- KIO3 (R3c): DFT (r2SCAN) density 4.00 g/cm³, formation energy with respect to competing phases -93 meV/atom, energy of cohesion 3.12 eV/atom; vs observed: KIO3 (P1): density = 3.89 g/cm³ (298 K)
- Hg2SiSe4 (I-42m): DFT (r2SCAN) density 6.27 g/cm³, formation energy with respect to competing phases 2 meV/atom, energy of cohesion 2.62 eV/atom
- cubic BiLi3: r2SCAN+rVV10 density 5.13 g/cm³, formation energy with respect to competing phases -66 meV/atom, energy of cohesion 2.47 eV/atom; vs observed: density = 5.06 g/cm³ (Fm-3m)
- Hf2InO4N (Cmcm): DFT (r2SCAN) density 8.08 g/cm³, formation energy with respect to competing phases 102 meV/atom, energy of cohesion 6.68 eV/atom